Simulation summary

L12 TiIr3 in Pm-3m / vdW-DF2 / density of states within about 0.4 eV of the Fermi energy: 0.742 states/eV per atom
cubic ReO3 in Pm-3m / r2SCAN / density of states within about 0.4 eV of the Fermi energy: 0.231 states/eV per atom
monoclinic Ca3Ga4Al2 in C2/m, monoclinic / LDA / density of states within about 0.4 eV of the Fermi energy: 0.409 states/eV per atom
Zr5TiN6 in P-6 / r2SCAN / density of states within about 0.4 eV of the Fermi energy: 0.515 states/eV per atom / formation energy referenced to the P-62m phases of TiN and ZrN: 26.70 meV atom⁻¹
hexagonal Rh5Pt in P-62m, hexagonal / r2SCAN+rVV10 / density of states within about 0.4 eV of the Fermi energy: 1.695 states/eV per atom
InGaNAs in P3m1, Pb substituting for In, 1 in 9 / r2SCAN / density of states within about 0.4 eV of the Fermi energy: 0.150 states/eV per atom
Y4AgIn in P4/mmm / PBEsol / density of states within about 0.4 eV of the Fermi energy: 1.188 states/eV per atom
Mg5PdZn2 in Fmmm, neutral Mg vacancy (6-fold site), 32-atom cell / PBEsol / density of states within about 0.4 eV of the Fermi energy: 0.348 states/eV per atom